Simulation summary

Compound; Space group; Case; Method; Remark; Distance from P to As (the nearest As) [Å]; Stretching force constant between P and As (the nearest As) [eV/Å²]; Distance from P to As (the 2nd to 4th nearest As) [Å]; Stretching force constant between P and As (the 2nd to 4th nearest As) [eV/Å²]
cubic boron monoarsenide; F-43m; P at the B position, charge +1, 1 unpaired electron; HSE06; rough, as its electronic state depends on the k-points; 2.31; 10.0; 2.31; 6.6